Formula & Space group & Case & Method & Theoretical electronic band gap [eV] & measured \\
\hline
dinickel boride & #140 & - & HSEsol & 0.00 & band gap 0 eV (metallic, no gap) \\
Ca3Ga2O6 & I4/mmm & -1% uniaxial strain along [100] & HSE06 & 3.27 & - \\